crystal & system & method & mean distance from Li to 4 Se neighbours (for the defect's Li, 64-site cell, one k-point) [Å] \\
\hline
zinc selenide & Li replacing Zn, charge -1, Td symmetry & RPBE at r2SCAN's lattice & 2.430 \\